* HfO2 (amorphous, 6.7 surface OH per nm²), surface Hf atom (bonded to 7 O; 3.1 Å below the adsorbate-free surface's top heavy atom) beside intact adsorbed TiF4, coverage 0.84 per nm²: PBEsol ΔSCF on r2SCAN+rVV10 geometries (remark: its lab check passed, but had no case like this; one small patch, and a learned potential made the glass; partly dissociated, with a bond stretched by over 18%; a bond of the surface opens; less sure for a transition metal in a compound) ΔBE(Hf 4f7/2) vs. the substrate peak 0.50 eV